DFT results

- InGaZnO₄ in the amorphous state, O atom (bonded to 1 In, 1 Ga and 1 Zn at 1.91 to 2.01 Å), defect-free, quenched sample 2: HSE06 on r²SCAN geometries (remark: such values missed their lab check; a learned potential made the glass) nuclear quadrupole coupling constant C_Q of ¹⁷O 4.82 MHz